Calculated properties

Within r²SCAN, tetragonal Al2 Ti1(001) (I41/amd) (film thickness 12.1 Å) (remark: doubtful: it includes the strain energy of another functional's geometry) is found to have a surface energy γ of 1.7 J/m². Within GGA-PBE, tetragonal Al1 Ni1 Ru1 Ta1(110) (P4mm) (film thickness 10.7 Å) is found to have a surface energy γ of 1.9 J/m². hexagonal Co1 Si1 Ti1(10-10) (P-62m) (film thickness 20.6 Å) was studied in GGA-PBEsol, where its surface energy γ equals 3.1 J/m². tetragonal ordered Hf0.5Ti0.5O2(100) (P-421m) (film thickness 4.7 Å) was studied in AM05 (remark: doubtful: it includes the strain energy of another functional's geometry), where its surface energy γ equals 0.9 J/m². monoclinic Bi1 Ga1 Ru2(001) (P21) (film thickness 5.1 Å) was studied in r²SCAN (remark: doubtful: it includes the strain energy of another functional's geometry), where its surface energy γ equals 0.7 J/m². Within GGA-PBEsol, the (11-20) surface of Hg3SSeTe (P3m1) (4.5 Å film) (remark: doubtful: it includes the strain energy of another functional's geometry) is found to have a surface energy γ of 0.1 J/m². cubic Al3 Zn1(111) (Pm-3m) (film thickness 7.0 Å) was studied in DFT-LDA (remark: doubtful: it includes the strain energy of another functional's geometry), where its surface energy γ equals 0.9 J/m². Within optB88-vdW, tetragonal Pt1 W1(101) (P4/mmm) (film thickness 11.4 Å) is found to have a surface energy γ of 2.5 J/m². β-antimony dioxide(001) (film thickness 11.7 Å) was studied in LAK (remark: doubtful: it includes the strain energy of another functional's geometry), where its surface energy γ equals 1.8 J/m². The (0001) surface of α-quartz GeO2 (P3221) (9.6 Å film) was studied in r²SCAN (remark: doubtful: it includes the strain energy of another functional's geometry), where its surface energy γ equals 0.6 J/m². tetragonal Ag1 In1 Te2(100) (P-421m) (film thickness 3.7 Å) was studied in PET-OMat-S (machine-learned potential), where its surface energy γ equals 0.2 J/m². monoclinic ordered PbSe0.6Te0.4(100) (C2/m) (film thickness 6.5 Å) was studied in PW91 (remark: doubtful: it includes the strain energy of another functional's geometry), where its surface energy γ equals 0.4 J/m². Within GGA-PBEsol, trigonal C2 Si1 Zr1(11-20) (P3m1) (film thickness 5.0 Å) is found to have a surface energy γ of 1.8 J/m². bcc elemental tantalum(111) (film thickness 10.5 Å) was studied in PET-MAD-S 1.6 (machine-learned potential), where its surface energy γ equals 3.0 J/m². In experiments on Ta (Im-3m), the mean surface energy is 2.5 J/m² (at the melting point). Within DFT-LDA, CuPt-ordered GaAs0.5Sb0.5(11-20) (R3m) (film thickness 6.4 Å) (remark: doubtful: it includes the strain energy of another functional's geometry) is found to have a surface energy γ of 0.7 J/m². orthorhombic C3 Hf1 Nb1 Ta1(010) (Imm2) (film thickness 9.0 Å) was studied in r2SCAN+SOC (remark: doubtful: it includes the strain energy of another functional's geometry), where its surface energy γ equals 1.6 J/m². The (110) surface of TiNbGe4 (F222) (4.4 Å film) was studied in GGA-PBE, where its surface energy γ equals 1.1 J/m². Within GGA-PBEsol, tetragonal Cl1 F1 Li2(110) (P4/mmm) (film thickness 7.1 Å) is found to have a surface energy γ of -0.1 J/m². The (001) face of naquite (iron monosilicide) (film thickness 11.1 Å) was studied in r²SCAN (remark: doubtful: it includes the strain energy of another functional's geometry), where its surface energy γ equals 2.7 J/m². Within MACE-MPA-0 (machine-learned potential), the (11-20) face of trigonal AISe (AgInSe2) (P3m1) (film thickness 4.3 Å) is found to have a surface energy γ of 0.2 J/m². The (001) face of cubic magnesium monoxide (MgO) (Fm-3m) (film thickness 8.3 Å) was studied in SevenNet-0+D3(BJ) (machine-learned potential), where its surface energy γ equals 1.3 J/m². Experimentally, it has a surface energy of 1.2 J/m² ((001) face, extrapolated to 0 K). The (111) surface of Al (Fm-3m) (7.0 Å film) was studied in GGA-PBEsol, where its surface energy γ equals 0.9 J/m². In the lab, Al (Fm-3m) shows a mean surface energy of 0.98 J/m² (crystal-vapor). Within GGA-PBE, monoclinic N3 Nb2 Ta1(010) (Cm) (film thickness 7.3 Å) (remark: doubtful: it includes the strain energy of another functional's geometry) is found to have a surface energy γ of 3.0 J/m². orthorhombic Ba1 I1 O2 Sc1(100) (Cmcm) (film thickness 12.1 Å) was studied in GGA-PBEsol, where its surface energy γ equals 1.0 J/m².